Simulation summary

According to r²SCAN+rVV10, C16H12N2O4S in P-1 has an electrons per atom (filled shells, N 2p) of 3.5, a band centre from the valence band top (filled shells, N 2p) of -6.51 eV, an electrons per atom (filled shells, S 3p) of 3.7 and a band centre from the valence band top (filled shells, S 3p) of -3.35 eV. According to r²SCAN+rVV10, Na8Sb2Se in Immm has an energy above hull of 29 meV/atom, a cohesive energy of 2.30 eV/atom, a density of 2.91 g/cm³ and a formation energy with spin-orbit coupling of -0.720 eV/atom.